First-principles data

compound & space group & method & result \\
\hline
hexagonal As2 Ni1 Tm2 & P6₃/mmc, hexagonal & r2SCAN meta-GGA & interband contribution to ε2 at 3 eV 10; interband contribution to ε2 at 5 eV 8.8 \\
CaIn4SnS8 & R3m & r²SCAN+rVV10 & interband contribution to ε2 at 0.5 eV 0.02; interband contribution to ε2 at 0.75 eV 1.5; interband contribution to ε2 at 1 eV 0.94; interband contribution to ε2 at 1.25 eV 0.50; interband contribution to ε2 at 1.5 eV 0.95; interband contribution to ε2 at 2 eV 0.73 \\
cubic As1 Cu3 O4 & P4̄3m, cubic & r2SCAN meta-GGA & interband contribution to ε2 at 3 eV 2.1; interband contribution to ε2 at 5 eV 2.3 \\
tetragonal La2 Mn2 O7 Sr1 & I4/mmm, tetragonal & r²SCAN+U & interband contribution to ε2 at 3 eV 0.85; interband contribution to ε2 at 5 eV 1.3 \\
orthorhombic B2 Ti2 V1 & Immm, orthorhombic & r2SCAN meta-GGA & interband contribution to ε2 at 3 eV 17; interband contribution to ε2 at 5 eV 12 \\
tetragonal Ba2 Mg3 Sr1 & P4/mmm, tetragonal & r2SCAN meta-GGA & interband contribution to ε2 at 3 eV 6.2; interband contribution to ε2 at 5 eV 2.0 \\
tetragonal In4 La3 Sc1 & P4/mmm, tetragonal & r2SCAN meta-GGA & interband contribution to ε2 at 0.5 eV 58; interband contribution to ε2 at 0.75 eV 49; interband contribution to ε2 at 1 eV 39; interband contribution to ε2 at 1.25 eV 33; interband contribution to ε2 at 1.5 eV 28; interband contribution to ε2 at 2 eV 21 \\
tetragonal Au2 Zr3 & P4/mmm, tetragonal & r2SCAN meta-GGA & interband contribution to ε2 at 3 eV 9.9; interband contribution to ε2 at 5 eV 8.6 \\
rhombohedral Ag1 B1 Pt1 & R3̄m, rhombohedral & r2SCAN meta-GGA & interband contribution to ε2 at 3 eV 11; interband contribution to ε2 at 5 eV 6.8 \\
orthorhombic Ga2 Pt3 Rh1 & Pmc2₁, orthorhombic & r2SCAN meta-GGA & interband contribution to ε2 at 0.5 eV 75; interband contribution to ε2 at 0.75 eV 50; interband contribution to ε2 at 1 eV 44; interband contribution to ε2 at 1.25 eV 33; interband contribution to ε2 at 1.5 eV 35; interband contribution to ε2 at 2 eV 24 \\
CaMgIn3 & I-4m2 & r2SCAN meta-GGA & interband contribution to ε2 at 3 eV 18; interband contribution to ε2 at 5 eV 3.5 \\
CaMg2In & Pmmn & r2SCAN meta-GGA & interband contribution to ε2 at 3 eV 9.0; interband contribution to ε2 at 5 eV 3.1 \\
tetragonal Ga4 Ir3 Mg1 Y2 & P4̄m2, tetragonal & r2SCAN meta-GGA & interband contribution to ε2 at 0.5 eV 85; interband contribution to ε2 at 0.75 eV 58; interband contribution to ε2 at 1 eV 36; interband contribution to ε2 at 1.25 eV 26; interband contribution to ε2 at 1.5 eV 22; interband contribution to ε2 at 2 eV 15 \\
tetragonal Pt2 Sc1 Sr1 & P4/mmm, tetragonal & r2SCAN meta-GGA & interband contribution to ε2 at 3 eV 8.7; interband contribution to ε2 at 5 eV 10 \\
La2AuSe & Cmcm & r²SCAN+rVV10 & interband contribution to ε2 at 3 eV 4.3; interband contribution to ε2 at 5 eV 7.8 \\
tetragonal Ba2 Ge4 Mg1 Pt3 & P4̄m2, tetragonal & r2SCAN meta-GGA & interband contribution to ε2 at 0.5 eV 59; interband contribution to ε2 at 0.75 eV 38; interband contribution to ε2 at 1 eV 24; interband contribution to ε2 at 1.25 eV 19; interband contribution to ε2 at 1.5 eV 17; interband contribution to ε2 at 2 eV 12 \\